revPBE+D3(BJ) run on GeSiN₂ [No. 156] finished: computed minimum direct band gap = 1.460 eV
SevenNet-0 (machine-learned potential) run on CuSbOS [No. 160] (remark: without LO-TO splitting) finished: top zone-centre optical mode = 275 cm⁻¹